At the r2SCAN level, beta-divanadium nitride shows a volume-specific absorption cross-section σ_abs/V of a small sphere in H₂O (400–700 nm) of 11 μm²/μm³ and a volume-specific absorption cross-section σ_abs/V of a small sphere in H₂O (700–1350 nm) of 3.8 μm²/μm³.
At the r2SCAN level, cubic Pu3CSb [Pm-3m, no. 221] shows a volume-specific absorption cross-section σ_abs/V of a small sphere in H₂O (400–700 nm) of 14 μm²/μm³ and a volume-specific absorption cross-section σ_abs/V of a small sphere in H₂O (700–1350 nm) of 4.9 μm²/μm³.
At the r2SCAN level, tetragonal ScPd2Si2 [I4/mmm, no. 139] shows a volume-specific absorption cross-section σ_abs/V of a small sphere in H₂O (400–700 nm) of 22 μm²/μm³ and a volume-specific absorption cross-section σ_abs/V of a small sphere in H₂O (700–1350 nm) of 5.5 μm²/μm³.
At the r2SCAN level, orthorhombic Li2Tl [Cmcm, no. 63] shows a volume-specific absorption cross-section σ_abs/V of a small sphere in H₂O (400–700 nm) of 20 μm²/μm³ and a volume-specific absorption cross-section σ_abs/V of a small sphere in H₂O (700–1350 nm) of 6.6 μm²/μm³.
According to r2SCAN, orthorhombic TiVP [Pnma, no. 62] has a volume-specific absorption cross-section σ_abs/V of a small sphere in H₂O (400–700 nm) of 13 μm²/μm³ and a volume-specific absorption cross-section σ_abs/V of a small sphere in H₂O (700–1350 nm) of 4.5 μm²/μm³.
According to r2SCAN, tetragonal SrLaAu2 [P4/mmm, no. 123] has a volume-specific absorption cross-section σ_abs/V of a small sphere in H₂O (400–700 nm) of 38 μm²/μm³ and a volume-specific absorption cross-section σ_abs/V of a small sphere in H₂O (700–1350 nm) of 7.3 μm²/μm³.
According to r2SCAN, Sr3Ga2GeSi [Imm2] has a volume-specific absorption cross-section σ_abs/V of a small sphere in H₂O (400–700 nm) of 12 μm²/μm³ and a volume-specific absorption cross-section σ_abs/V of a small sphere in H₂O (700–1350 nm) of 4.4 μm²/μm³.
At the r2SCAN level, tetragonal LaRu2Al2B [P4/mmm, no. 123] shows a volume-specific absorption cross-section σ_abs/V of a small sphere in H₂O (400–700 nm) of 15 μm²/μm³ and a volume-specific absorption cross-section σ_abs/V of a small sphere in H₂O (700–1350 nm) of 8.1 μm²/μm³.
According to r2SCAN, ScZrNi [Pnma] has a volume-specific absorption cross-section σ_abs/V of a small sphere in H₂O (400–700 nm) of 13 μm²/μm³ and a volume-specific absorption cross-section σ_abs/V of a small sphere in H₂O (700–1350 nm) of 5.0 μm²/μm³.
At the r²SCAN+rVV10 level, rhombohedral Sr4N2Br [R-3m, no. 166] shows a volume-specific absorption cross-section σ_abs/V of a small sphere in H₂O (400–700 nm) of 7.7 μm²/μm³ and a volume-specific absorption cross-section σ_abs/V of a small sphere in H₂O (700–1350 nm) of 1.5 μm²/μm³.
At the r²SCAN+rVV10 level, La4IrPTe2 [P2/m] shows a volume-specific absorption cross-section σ_abs/V of a small sphere in H₂O (400–700 nm) of 8.1 μm²/μm³ and a volume-specific absorption cross-section σ_abs/V of a small sphere in H₂O (700–1350 nm) of 5.5 μm²/μm³.
At the r2SCAN level, TiAgAl6 [P-6m2] shows a volume-specific absorption cross-section σ_abs/V of a small sphere in H₂O (400–700 nm) of 8.7 μm²/μm³ and a volume-specific absorption cross-section σ_abs/V of a small sphere in H₂O (700–1350 nm) of 3.4 μm²/μm³.
According to r²SCAN+rVV10, rhombohedral Ca4AuBi2 [R-3m, no. 166] has a volume-specific absorption cross-section σ_abs/V of a small sphere in H₂O (400–700 nm) of 11 μm²/μm³ and a volume-specific absorption cross-section σ_abs/V of a small sphere in H₂O (700–1350 nm) of 7.0 μm²/μm³.
At the r2SCAN level, La3Ni7Pd2 [R-3m] shows a volume-specific absorption cross-section σ_abs/V of a small sphere in H₂O (400–700 nm) of 13 μm²/μm³ and a volume-specific absorption cross-section σ_abs/V of a small sphere in H₂O (700–1350 nm) of 3.9 μm²/μm³.
At the r2SCAN level, orthorhombic Y3Cu2Ga9 [Immm, no. 71] shows a volume-specific absorption cross-section σ_abs/V of a small sphere in H₂O (400–700 nm) of 12 μm²/μm³ and a volume-specific absorption cross-section σ_abs/V of a small sphere in H₂O (700–1350 nm) of 4.4 μm²/μm³.
According to r2SCAN, ScMo3B4 [Amm2] has a volume-specific absorption cross-section σ_abs/V of a small sphere in H₂O (400–700 nm) of 13 μm²/μm³ and a volume-specific absorption cross-section σ_abs/V of a small sphere in H₂O (700–1350 nm) of 4.0 μm²/μm³.
At the r2SCAN level, tetragonal Sc4Pb2N [I4/mmm, no. 139] shows a volume-specific absorption cross-section σ_abs/V of a small sphere in H₂O (400–700 nm) of 15 μm²/μm³ and a volume-specific absorption cross-section σ_abs/V of a small sphere in H₂O (700–1350 nm) of 4.5 μm²/μm³.
At the r2SCAN level, orthorhombic Mg2AgAl [Amm2, no. 38] shows a volume-specific absorption cross-section σ_abs/V of a small sphere in H₂O (400–700 nm) of 8.3 μm²/μm³ and a volume-specific absorption cross-section σ_abs/V of a small sphere in H₂O (700–1350 nm) of 2.7 μm²/μm³.
According to r2SCAN, Hf3CoTe [P21/m] has a volume-specific absorption cross-section σ_abs/V of a small sphere in H₂O (400–700 nm) of 13 μm²/μm³ and a volume-specific absorption cross-section σ_abs/V of a small sphere in H₂O (700–1350 nm) of 4.9 μm²/μm³.
According to r²SCAN+rVV10, tetragonal Ag2AuSiTe4 [I-42m, no. 121] has a volume-specific absorption cross-section σ_abs/V of a small sphere in H₂O (400–700 nm) of 10 μm²/μm³ and a volume-specific absorption cross-section σ_abs/V of a small sphere in H₂O (700–1350 nm) of 10 μm²/μm³.
At the r2SCAN level, orthorhombic TaPd5Pt2 [Pbam, no. 55] shows a volume-specific absorption cross-section σ_abs/V of a small sphere in H₂O (400–700 nm) of 11 μm²/μm³ and a volume-specific absorption cross-section σ_abs/V of a small sphere in H₂O (700–1350 nm) of 2.9 μm²/μm³.
At the r2SCAN level, triclinic Pd5Cu2Ag2 [P-1, no. 2] shows a volume-specific absorption cross-section σ_abs/V of a small sphere in H₂O (400–700 nm) of 20 μm²/μm³ and a volume-specific absorption cross-section σ_abs/V of a small sphere in H₂O (700–1350 nm) of 4.5 μm²/μm³.
According to r2SCAN, Mg6Cu6Zn [P6/mmm] has a volume-specific absorption cross-section σ_abs/V of a small sphere in H₂O (400–700 nm) of 11 μm²/μm³ and a volume-specific absorption cross-section σ_abs/V of a small sphere in H₂O (700–1350 nm) of 2.3 μm²/μm³.
According to r2SCAN, La6Ru2RhAu [R3] has a volume-specific absorption cross-section σ_abs/V of a small sphere in H₂O (400–700 nm) of 15 μm²/μm³ and a volume-specific absorption cross-section σ_abs/V of a small sphere in H₂O (700–1350 nm) of 5.0 μm²/μm³.
At the r2SCAN level, monoclinic Ti2Ni4Ga3 [C2/m, no. 12] shows a volume-specific absorption cross-section σ_abs/V of a small sphere in H₂O (400–700 nm) of 9.6 μm²/μm³ and a volume-specific absorption cross-section σ_abs/V of a small sphere in H₂O (700–1350 nm) of 5.5 μm²/μm³.
According to r2SCAN, tetragonal Pd4Au3In [I4/mmm, no. 139] has a volume-specific absorption cross-section σ_abs/V of a small sphere in H₂O (400–700 nm) of 21 μm²/μm³ and a volume-specific absorption cross-section σ_abs/V of a small sphere in H₂O (700–1350 nm) of 4.7 μm²/μm³.
According to r2SCAN, tetragonal BaMg2PdZn [P4/mmm, no. 123] has a volume-specific absorption cross-section σ_abs/V of a small sphere in H₂O (400–700 nm) of 18 μm²/μm³ and a volume-specific absorption cross-section σ_abs/V of a small sphere in H₂O (700–1350 nm) of 11 μm²/μm³.
According to r2SCAN, tetragonal Pd7SnAs2 [I4/mmm, no. 139] has a volume-specific absorption cross-section σ_abs/V of a small sphere in H₂O (400–700 nm) of 22 μm²/μm³ and a volume-specific absorption cross-section σ_abs/V of a small sphere in H₂O (700–1350 nm) of 4.7 μm²/μm³.
At the r2SCAN level, orthorhombic Sc4MgCu3 [Pmmm, no. 47] shows a volume-specific absorption cross-section σ_abs/V of a small sphere in H₂O (400–700 nm) of 24 μm²/μm³ and a volume-specific absorption cross-section σ_abs/V of a small sphere in H₂O (700–1350 nm) of 9.1 μm²/μm³.
At the r2SCAN level, ScZrIn2 [P4/mmm] shows a volume-specific absorption cross-section σ_abs/V of a small sphere in H₂O (400–700 nm) of 13 μm²/μm³ and a volume-specific absorption cross-section σ_abs/V of a small sphere in H₂O (700–1350 nm) of 7.1 μm²/μm³.
At the r2SCAN level, tetragonal V3Mo2Fe [P4/mmm, no. 123] shows a volume-specific absorption cross-section σ_abs/V of a small sphere in H₂O (400–700 nm) of 10 μm²/μm³ and a volume-specific absorption cross-section σ_abs/V of a small sphere in H₂O (700–1350 nm) of 3.4 μm²/μm³.
According to r2SCAN, rhombohedral Sc3NiZn8 [R3m, no. 160] has a volume-specific absorption cross-section σ_abs/V of a small sphere in H₂O (400–700 nm) of 16 μm²/μm³ and a volume-specific absorption cross-section σ_abs/V of a small sphere in H₂O (700–1350 nm) of 4.5 μm²/μm³.